According to PET-MAD-S 1.6 (machine-learned potential), YGa2N3 (Cm, monoclinic) has an incompressibility of 142 GPa.